Calculated properties

fcc Ir, Ta–vacancy pair moving on the Ir sublattice, path: the lowest for long-range travel / PBEsol / activation barrier for hopping: 2.72 eV